revTPSS predicts that the Pt-Be-Zn compound Pt2Be2Zn in P4/mbm, No. 127 has a net magnetic moment of 0.00 μB per atom. r²SCANh predicts that FrRb11(OCN)11(SeCN) in P1, No. 1 has a net magnetic moment of 0.00 μB per atom. DFT-r2SCAN gives cesium lanthanum magnesium telluride (CsLaMgTe3) in Cmcm, No. 63 a net magnetic moment of 0.00 μB per atom. DFT-r2SCAN gives the Y-Ni-Ir compound Y5Ni10Ir2 in Imm2, No. 44 a net magnetic moment of 0.00 μB per atom.